Calculated properties

We ran r2SCAN on TiTaC2 (R-3m) and found that its density of states N(E) averaged over approximately E_F ± 0.4 eV is 0.270 states/eV per atom.
When a two-dimensional crystal of Bi2Te3 (R-3m) (2 monolayers) is calculated with PBE+D3(BJ), the reciprocal of the direction-averaged inverse hole effective mass is 0.276 m_e.
We ran PBEsol on the (110) surface of CoPtNi (I4mm) (9.3 Å film) and found that its computed band gap is 0.0 eV.
When Ti6SeS5 (P-6m2) is calculated with PBE, the density of states N(E) averaged over approximately E_F ± 0.4 eV is 0.575 states/eV per atom.
When Sn2GeSe6 (C2/m) is calculated with r2SCAN+D3(BJ), the computed band gap is 0.5 eV.
When the (001) facet of VO2(R) (4.2 Å thick film) is calculated with r2SCAN (remark: doubtful: the gap is so narrow that the bands may be crossed or inverted), the computed band gap is 0.1 eV. As measured, bulk VO2 (phase not stated) has a band gap of 0.61 eV (semiconducting phase, from analysis of transport data, electrical measurements).
We ran r2SCAN on Sn substituting for Pb (next to 10 Pb and 2 Sb) in Pb4Sb (P-1) (1 in 28) (remark: doubtful: the cells may differ in a second way, such as a distortion that only some of them made, so their differences needn't come from the stated change) and found that its density of states N(E) averaged over approximately E_F ± 0.4 eV is 0.519 states/eV per atom.
We ran PBE on half-Heusler NbFeSb (110) (16.8 Å thick film) (remark: doubtful) and found that its surface energy is 1.9 J m⁻².